{"compound": "monoclinic Y3RuAl3", "space_group": "C2/m, No. 12", "method": "DFT-r2SCAN", "Y 4d orbital occupancy per atom": 2.0, "yttrium 4d band centre (filled states only, Fermi level at zero) [eV]": -1.75, "Ru 4d orbital occupancy per atom": 7.6, "ruthenium 4d band centre (filled states only, Fermi level at zero) [eV]": -2.09, "Al 3p orbital occupancy per atom": 2.2, "aluminum 3p band centre (filled states only, Fermi level at zero) [eV]": -2.16}
{"compound": "monoclinic CsSc2Br6", "space_group": "C2/m, No. 12", "method": "r²SCAN+rVV10", "Cs 5p orbital occupancy per atom": 6.0, "Cs 5p-band center vs. VBM (occupied states) [eV]": -9.84, "Sc 3d orbital occupancy per atom": 1.7, "Br 4p orbital occupancy per atom": 5.5, "Br 4p-band center vs. VBM (occupied states) [eV]": -4.52}
{"compound": "monoclinic MnScInTe3", "space_group": "P2_1/m, No. 11", "method": "r²SCAN+rVV10", "Mn 3d orbital occupancy per atom": 5.5, "Mn 3d-band center vs. VBM (occupied states) [eV]": -3.82, "Sc 3d orbital occupancy per atom": 1.7, "Sc 3d-band center vs. VBM (occupied states) [eV]": -2.62, "In 5s orbital occupancy per atom": 1.9, "In 5s-band center vs. VBM (occupied states) [eV]": -3.80}
{"compound": "orthorhombic SrAu5Ga2", "space_group": "Immm, No. 71", "method": "DFT-r2SCAN", "Au 5d orbital occupancy per atom": 9.7, "gold 5d band centre (filled states only, Fermi level at zero) [eV]": -4.61, "Ga 4s orbital occupancy per atom": 1.4, "gallium 4s band centre (filled states only, Fermi level at zero) [eV]": -6.71, "Ga 4p orbital occupancy per atom": 2.5, "gallium 4p band centre (filled states only, Fermi level at zero) [eV]": -3.43}